{"formula": "Sc7NiCl12", "sg": "R-3", "case": "neutral Sc vacancy (next to 5 Cl and 1 Ni), 40-atom cell", "xc": "r2SCANh", "net spin moment of the cell [μB]": 1, "largest spin moment on one atom [μB]": 0.630}